DFT results

1. BaSrHfS₄ [Cmmm], biaxially strained by -0.5% in the (001) plane: r2SCAN+SOC energy relative to the unstrained structure 0.468 meV/atom, mean in-plane stress σ∥ (positive = tensile) -0.565 GPa
2. FeNi5Pd [Imm2]: DFT (PBEsol) calculated energy band gap 0.00 eV
3. YSc2Pd3 [P4/mmm], +1.6% biaxial strain in the (001) plane: DFT (r2SCAN) atomic volume 19.4 Å³/atom
4. Mg₃Hg₂STe₄ [R3m], uniaxial strain ε = +3% along [11̄00]: DFT (PBEsol) atomic volume 31.9 Å³/atom
5. ordered Sc₂Te₀.₇₅Se₂.₂₅ [C2]: DFT (r2SCAN) E_form -1.83 eV/atom
6. ordered NbGa₀.₅Al₁.₅ [R3̄m]: AM05 E_form -0.28 eV/atom
7. NbAu₂ [P6/mmm], biaxially strained by -4.5% in the (112̄0) plane: DFT (PBEsol) (remark: doubtful) average vF 5.653 10⁵ m/s
8. K₂TeO₄ [I4/mmm]: DFT (r2SCAN) K0 78 GPa
9. Ni₆CoSi₇ [P4/mmm]: hybrid DFT (HSE06) atomic volume 10.8 Å³/atom
10. ordered Zr₀.₂Ti₀.₈O₂ [P3̄m1]: rVV10 lowest optical-branch frequency at the BZ center (negative for an imaginary mode) -108.3 cm-1
11. Li4Zn3 [I4/mmm]: hybrid DFT (HSE06) (remark: doubtful: it includes the strain energy of another functional's geometry) E_form -0.10 eV/atom
12. NaLa₂TlSe₃S [C2/m], C2/m site ordering, fraction of unlike pairs = 42%: DFT (PBEsol) E_form -1.57 eV/atom
13. Nb2RuIrO8 [Imm2]: MS1 maximum local spin moment 0.713 μB
14. YTaN₂O [Fmmm]: DFT (PBEsol) atomic volume 12.1 Å³/atom
15. Sr₂Sc₂Se₅ [Ima2]: DFT (PBEsol) E_form -1.77 eV/atom
16. Fe₆Ga₂N [P4/mmm]: DFT (PBEsol) average DOS within approximately ±0.2 eV of the Fermi level 0.773 states/eV per atom, spin polarization around the Fermi energy -40.65 %, maximum local spin moment 2.247 μB